Simulation summary

## rutile GeO$_{2}$ (P42/mnm) doped with Ce on 4.17% of the Ge sites (1.5×10²¹ cm⁻³), periodic array of neutral dopants, at the undoped r2SCAN lattice, site symmetry mmm, no spin-orbit coupling
TASK on r²SCAN geometries results
remark: not checked against measurements; another form is close in energy, and other methods may prefer it
conduction band velocity renormalization v/v$_{undoped}$ at the nominal Fermi level for one electron per dopant (corrected for Brillouin-zone folding): 0.92
unfolded conduction-band spectral weight at the Fermi level expected for one electron per dopant: 86 %
fraction of conduction-band weight on cerium at the level one electron per dopant would fill to: 1.9 %
fraction of the conduction band on the replaced host atom prior to doping, at the filling level for one electron per dopant: 2.4 %

## surface reaction CH$_{3}$CH$_{2}$I_ads → CH$_{3}$CHI_ads + H_ads on Mo(110) with 10.7 × 10¹⁴ cm⁻² of preadsorbed O, 1.12 nm² cell
RPBE//rev-vdW-DF2 results
remark: not checked against measurements; the layer rearranges into a higher form than its reference, and a lower one may exist; an adsorbed state may be short-lived; the layer rearranges into a lower form than its reference; the layer has a lower arrangement that the search missed
reaction energy with each species adsorbed separately: 0.92 eV

## HfSi2 in Cmcm, interstitial N
RPBE results
remark: not checked against measurements
relative formation energy of N (most stable site = 0) under extreme Hf-rich conditions, at which a native defect forms at no energy cost: 0.69 eV
relative formation energy of N (most stable site = 0) under extreme Si-rich conditions, at which a native defect forms at no energy cost: 1.11 eV
relative formation energy of N (most stable site = 0) at chemical potentials midway between the two limits: 0.26 eV

## monoclinic HfO$_{2}$ in P2$_{1}$/c, substitutional zirconium on the hafnium site adjacent to substitutional scandium on the hafnium site, charge 0, spin 1/2, about C1 symmetry, nucleus: Zr with 7 O at 2.02 to 2.28 Å, part of the defect, 3.77 Å from the atom with the most spin
DD-PBE0 on HSE06 geometries results
remark: the isotropic part is numerically unsure by about 3 MHz; the isotropic part lacks core polarization
isotropic component of the ⁹¹Zr hyperfine tensor: 0.50 MHz

## aqueous oxidation of the Ge-Ge bond of GeH2-Ge on an edge of a ten-atom cage cut from germanium and capped with H, as on a (100) face (a cluster model of germanium) by H2O2, 3 further explicit waters, etchant at 1 mol/L, one-step oxidation
ωB97M-V/SMD//B3LYP-D4 results
remark: this method missed its lab check
E$_{elec}$(RC) rel. to isolated reactants: -30.3 kJ mol⁻¹
electronic energy of the product complex relative to the isolated reactants: -369.6 kJ mol⁻¹

## transition state in the aqueous oxidation of the Si-Si bond of SiH2(SiH3)-SiH3 (a cluster model of silicon) by H2SO5, 3 further explicit waters, etchant at 1 mol/L, its parts already together, one-step oxidation; at this point: 2 Si-O bonds form, Si-Si breaks, O-O breaks and 2 H transfers
ωB97M-V/SMD//B3LYP-D4 results
central Si atomic charge (IAO): 0.18 e
intrinsic atomic orbital (IAO) charge of the departing silicon: 0.60 e

## surface step Mo(CO)6* → Mo(CO)5* + CO* on Si-terminated tetragonal MoSi2(112) with a preadsorbed CH3 coverage of 4.8 nm⁻², supercell area of 1.65 nm²
optB88-vdW//rev-vdW-DF2 results
remark: the same calculation in rev-vdW-DF2 missed its lab check on clean surfaces' barriers; the surface itself rearranges; the layer rearranges into a higher form than its reference, and a lower one may exist
activation energy from the adsorbed reactant: 2.58 eV
E$_{a}$,app (from the gas-phase reactant): 2.10 eV

## ordered Mg$_{0.5}$Zn$_{0.5}$Se in P-4m2, hydrogen interstitial defect, an ordered alloy
DD-RSH-CAM results
remark: a lower state may be missing; this method missed its lab check
max. stable charge state q: 1 e
lowest stable defect charge state: -1 e